DFT results

HSE06-D3(BJ)//r2SCAN+rVV10 with a CCSD(T) cluster correction run on α-cristobalite SiO2(101) with 4.9 single silanols per nm², etch step (*O)2GeF2 + HCl(g) → (*O)GeClF2 + *OH (HCl breaking the Ge-O back bond; once the site has reacted with 1 HF; Ge in place of the reacting Si atom), 1.63 nm² cell (remark: not checked against measurements) finished: ΔE_ads prior to reaction (< 0 when bound) = -0.36 eV, ΔE_rxn from isolated reactants to product = -0.34 eV
ωB97M-V//r2SCAN+rVV10 run on chlorine-covered silicon (001)-2×1 surface containing rebonded SB steps, reaction H2(g) + Cl* → H* + HCl(g) (exchange with a surface group; the two bonds swap partners) at a surface Si atom that is rebonded to a step, 4.73 nm² surface cell (remark: not checked against measurements) finished: adsorption energy of the reactant before it reacts (negative values mean binding) = -0.14 eV, energy of the separated products relative to the separated reactants = 0.71 eV, reaction energy to the adsorbed product state, referenced to the separated reactants, before desorption = 0.72 eV
RPBE//r2SCAN+rVV10 run on Si₀.₅Ge₀.₅(100)-(2×1), with one H on each dimer atom, etch step (*Ge)2(*SiH)GeF + HF(g) → (*Ge)2GeF2 + *SiH2 (HF breaking the Ge-Si dimer bond), 1.22 nm² surface cell (remark: not checked against measurements; one random arrangement of the alloy) finished: ΔE_ads before reaction (negative if bound) = -0.17 eV, reaction energy referenced to the separated reactants = -0.28 eV
rev-vdW-DF2//r2SCAN+rVV10 run on β-Si₃N₄(0001), surface coverage 6.0 NH₂ nm⁻² and 6.0 NH nm⁻², reaction N-Zr(NMe2)3* + NH3 → N-Zr(NH2)(NMe2)2* + HNMe2 (co-reactant's ligand exchange; following N-H* + Zr(NMe2)4 → N-Zr(NMe2)3* + HNMe2; the grafted Zr is bonded to one NH and one NH2 of the surface), 1.50 nm² surface cell (remark: not checked against measurements) finished: adsorption energy of the reactant before it reacts (negative values mean binding) = -0.63 eV, energy of the separated products relative to the separated reactants = 0.15 eV, energy of reaction from isolated reactants to isolated products, at the best site identified = -0.03 eV, reaction energy to the adsorbed product state, referenced to the separated reactants, before desorption = -0.37 eV, desorption energy of the gaseous product = 0.52 eV